Computed values

Crystal; Symmetry; Case; Theory; Result
cubic O3SrTi; -; uniaxial [001] strain of -1%; PET-OMat-S (machine-learned potential); "E_strain 1.067 meV per atom; uniaxial stress σ (positive in tension) -2.798 GPa"
GeNi2Pt2Si3; No. 6; uniaxial [010] strain of -0.8%; MACE-MPA-0 (machine-learned potential); "E_strain 0.256 meV per atom; uniaxial stress σ (positive in tension) -0.721 GPa"
Zr2Rh; I4/mcm; -1.5% biaxial strain in the (001) plane; PET-OMat-S (machine-learned potential); "E_strain 4.734 meV per atom; half-trace of the in-plane stress tensor (compression negative) -2.402 GPa"
Cd2SSe; No. 115; +3% (001) biaxial strain, out-of-plane dimension fixed; r2SCAN meta-GGA; "E_strain 16.43 meV per atom; half-trace of the in-plane stress tensor (compression negative) 3.117 GPa"
Mg2GeO2S2; Cm; +1.2% biaxial strain in the (001) plane; MACE-MPA-0 (machine-learned potential); "E_strain 1.669 meV per atom; half-trace of the in-plane stress tensor (compression negative) 1.389 GPa"
S5Se3Sn4; No. 156; +2.4% (0001) biaxial strain, out-of-plane dimension fixed; MACE-MPA-0+D3(BJ) (machine-learned potential); "E_strain 11.88 meV per atom; half-trace of the in-plane stress tensor (compression negative) 3.151 GPa"
O9Pb3Sn2Zr; No. 25; +1% (001) biaxial strain, out-of-plane dimension fixed; DFT (PBEsol); "E_strain 2.815 meV per atom; half-trace of the in-plane stress tensor (compression negative) 3.152 GPa"
zinc-blende FeN; -; +1.5% (001) biaxial strain, out-of-plane dimension fixed; PET-OMat-S (machine-learned potential); "E_strain 6.530 meV per atom; half-trace of the in-plane stress tensor (compression negative) 7.101 GPa"